Computed values

[WC] ZnAl [Fd-3m, cubic]: volume = 15.9 Å³/atom
[PBE+D3(BJ)] Sn3S5Se [P3m1]: lowest optical phonon at the zone centre (negative if imaginary) = 23.42 cm⁻¹